MgSnIn4Se8 [R3m], neutral point defect Sn_Se (next to 3 In and 1 Mg), 28 atoms/cell | DFT (r2SCAN) | average nearest-neighbor outward relaxation at the defect site 0.026 angstrom | maximum host-atom displacement Δr_max 0.299 angstrom
Y4AgZn [P4/mmm], neutral point defect Y_Zn, 24 atoms/cell | DFT (r2SCAN) | average nearest-neighbor outward relaxation at the defect site 0.172 angstrom | maximum host-atom displacement Δr_max 0.397 angstrom
ordered Nb2W0.5Mo2.5 [P4/mmm], neutral point defect Nb_W, 40 atoms/cell | DFT (r2SCAN) | average nearest-neighbor outward relaxation at the defect site 0.016 angstrom | maximum host-atom displacement Δr_max 0.016 angstrom
Ir2CoAl4 [R-3m], neutral point defect Ir_Al (13-fold site), 28 atoms/cell | DFT (r2SCAN) | average nearest-neighbor outward relaxation at the defect site 0.011 angstrom | maximum host-atom displacement Δr_max 0.100 angstrom
HfPt3Se8 [P-3m1], neutral point defect V_Pt (site 2 of 2), 36 atoms/cell | r2SCAN+D3(BJ) | average nearest-neighbor outward relaxation at the defect site 0.060 angstrom | maximum host-atom displacement Δr_max 0.295 angstrom
Mg3Sc6O [R-3m], neutral point defect Mg_Sc (site 1 of 2), 40 atoms/cell | DFT (r2SCAN) | average nearest-neighbor outward relaxation at the defect site 0.036 angstrom | maximum host-atom displacement Δr_max 0.078 angstrom
Ag2SnSbTe4 [P2/m], neutral point defect Te_Sb, 32 atoms/cell | DFT (r2SCAN) | average nearest-neighbor outward relaxation at the defect site 0.030 angstrom | maximum host-atom displacement Δr_max 0.035 angstrom
HfGeSi2O8 [Immm], neutral point defect Si_Hf, 48 atoms/cell | DFT (r2SCAN) | average nearest-neighbor outward relaxation at the defect site -0.200 angstrom | maximum host-atom displacement Δr_max 0.213 angstrom
Ti3Pd2Al2 [R-3m], neutral point defect Al_Ti (next to 6 Al, 4 Pd and 4 Ti), 28 atoms/cell | DFT (r2SCAN) | average nearest-neighbor outward relaxation at the defect site -0.025 angstrom | maximum host-atom displacement Δr_max 0.309 angstrom
In3Se2 [Fdd2], neutral In-on-Se antisite, 30-atom cell | DFT (PBEsol) | average nearest-neighbor outward relaxation at the defect site 0.131 angstrom | maximum host-atom displacement Δr_max 0.327 angstrom
PbTi2O5 [Pmmn], neutral point defect V_O (2-fold site), 32 atoms/cell | hybrid DFT (HSE06) | average nearest-neighbor outward relaxation at the defect site 0.058 angstrom | maximum host-atom displacement Δr_max 0.156 angstrom
ZrTi4N2 [R-3m], neutral Zr-on-Ti antisite (site 1 of 2), 28-atom cell | DFT (r2SCAN) | average nearest-neighbor outward relaxation at the defect site 0.066 angstrom | maximum host-atom displacement Δr_max 0.076 angstrom
Ta6WC7 [C2/m], neutral point defect V_C (site 3 of 4), 56 atoms/cell | DFT (r2SCAN) | average nearest-neighbor outward relaxation at the defect site 0.030 angstrom | maximum host-atom displacement Δr_max 0.131 angstrom
Sc2PtPd [Fm-3m], neutral Pd-on-Pt antisite, 32-atom cell | DFT (r2SCAN) | average nearest-neighbor outward relaxation at the defect site 0.012 angstrom | maximum host-atom displacement Δr_max 0.012 angstrom
Sc3O [P6_3/mcm], neutral point defect V_Sc, 24 atoms/cell | DFT (r2SCAN) | average nearest-neighbor outward relaxation at the defect site 0.167 angstrom | maximum host-atom displacement Δr_max 0.171 angstrom
Sn8Ge2S9Se [P1], neutral point defect S_Sn (site 5 of 8), 40 atoms/cell | DFT (PBEsol) | average nearest-neighbor outward relaxation at the defect site 0.018 angstrom | maximum host-atom displacement Δr_max 0.329 angstrom
Pt2NiZn [P4/mmm], neutral Zn vacancy, 32-atom cell | DFT (r2SCAN) | average nearest-neighbor outward relaxation at the defect site -0.036 angstrom | maximum host-atom displacement Δr_max 0.040 angstrom
ordered Ga0.5Al0.5As [P3m1], neutral point defect V_Ga (site 1 of 3), 48 atoms/cell | DFT (r2SCAN) | average nearest-neighbor outward relaxation at the defect site -0.100 angstrom | maximum host-atom displacement Δr_max 0.116 angstrom
Rb3TaS2Se2 [Fmm2], neutral point defect V_Se, 32 atoms/cell | DFT (r2SCAN) | average nearest-neighbor outward relaxation at the defect site 0.257 angstrom | maximum host-atom displacement Δr_max 0.368 angstrom
Li2TaO3 [C2/m], neutral point defect V_Li (site 3 of 3), 36 atoms/cell | DFT (r2SCAN) | average nearest-neighbor outward relaxation at the defect site 0.072 angstrom | maximum host-atom displacement Δr_max 0.145 angstrom
FeRhNi6 [P-6m2], neutral point defect Rh_Ni (site 2 of 2), 24 atoms/cell | DFT (r2SCAN) | average nearest-neighbor outward relaxation at the defect site 0.031 angstrom | maximum host-atom displacement Δr_max 0.050 angstrom
Ga2Al2AsSb3 [Cm], neutral Al-on-Ga antisite (site 4 of 4), 48-atom cell | DFT (r2SCAN) | average nearest-neighbor outward relaxation at the defect site 0.012 angstrom | maximum host-atom displacement Δr_max 0.016 angstrom
K3H2F [I4/mmm], neutral point defect V_H, 30 atoms/cell | DFT (r2SCAN) | average nearest-neighbor outward relaxation at the defect site 0.072 angstrom | maximum host-atom displacement Δr_max 0.097 angstrom
Sc4SbTe4 [C2/m], neutral point defect V_Te (4-fold site), 27 atoms/cell | DFT (r2SCAN) | average nearest-neighbor outward relaxation at the defect site 0.177 angstrom | maximum host-atom displacement Δr_max 0.204 angstrom